First-principles data

CsLaGe2O6 [C2/c] / r2SCAN / theoretical band gap: 4.31 eV
monoclinic Sb2Te5 [No. 12] / GW (G₀W₀@r2SCAN) / theoretical band gap: 0.66 eV